First-principles data

Ba3Nb8O11F2 (I4/mmm) by r2SCAN -> shear modulus 76 GPa, Young's modulus 195 GPa
BaSr2La3Te6 (P-4m2) by PBEsol -> shear modulus 24 GPa, Young's modulus 62 GPa
Mn4AlB5 (Cmcm) by r2SCAN -> shear modulus 147 GPa, Young's modulus 353 GPa
Ba3Bi2O8 (R-3m) by PBEsol -> shear modulus 14 GPa, Young's modulus 38 GPa
WOsIr2 (Pmmn) by r2SCAN -> shear modulus 235 GPa, Young's modulus 587 GPa
ThMn2B2C (I4/mmm) by r2SCAN -> shear modulus 89 GPa, Young's modulus 220 GPa
Co4IrPd4 (Cmcm) by r2SCAN -> shear modulus 69 GPa, Young's modulus 187 GPa
Mo2GaN (P63/mmc) by PBEsol -> shear modulus 42 GPa, Young's modulus 118 GPa